Simulation summary

According to GGA-PBEsol, In2Al5AsP6 (space group Cm) has a P–neighbour distance averaged over the 4 closest atoms of 2.428 Å.

At the GGA-PBEsol level, monoclinic In₂Al₃As₂P₃ (space group Cm) shows a P–neighbour distance averaged over the 4 closest atoms of 2.441 Å and an As–neighbour distance averaged over the 4 closest atoms of 2.525 Å.

According to GGA-PBEsol, monoclinic Ga₅Sb₂P₂As (space group Pm) has a P–neighbour distance averaged over the 4 closest atoms of 2.406 Å and a Sb–neighbour distance averaged over the 4 closest atoms of 2.589 Å.

At the GGA-PBE level, monoclinic In₅GaSbPAs₄ (space group Pm) shows a P–neighbour distance averaged over the 4 closest atoms of 2.588 Å and a Sb–neighbour distance averaged over the 4 closest atoms of 2.801 Å.

At the GGA-PBEsol level, orthorhombic In₂Ga₂AsP₃ (space group Fmm2) shows a P–neighbour distance averaged over the 4 closest atoms of 2.457 Å.

According to GGA-PBE, monoclinic Ga₄AlP₃Sb₂ (space group Cm) has a P–neighbour distance averaged over the 4 closest atoms of 2.421 Å.

At the GGA-PBE level, orthorhombic K₂Na₂Pb₂P₃N (space group Fmm2) shows a P–neighbour distance averaged over the 4 closest atoms of 2.782 Å.

According to GGA-PBEsol, monoclinic In₃Al₃Sb₂P₂As₂ (space group Cm) has a P–neighbour distance averaged over the 4 closest atoms of 2.467 Å and a Sb–neighbour distance averaged over the 4 closest atoms of 2.736 Å.

According to r²SCAN, In4Ga2As5P (space group Cm) has a P–neighbour distance averaged over the 4 closest atoms of 2.499 Å and an As–neighbour distance averaged over the 4 closest atoms of 2.582 Å.

At the r²SCAN level, GaAlP2 (space group Cm) shows a P–neighbour distance averaged over the 4 closest atoms of 2.367 Å.

According to DFT-LDA, monoclinic Ga₃Al₂As₄P (space group Cm) has a P–neighbour distance averaged over the 4 closest atoms of 2.362 Å and an As–neighbour distance averaged over the 4 closest atoms of 2.432 Å.

According to GGA-PBE, monoclinic In₄AsP₃ (space group Cm) has a P–neighbour distance averaged over the 4 closest atoms of 2.585 Å and an As–neighbour distance averaged over the 4 closest atoms of 2.641 Å.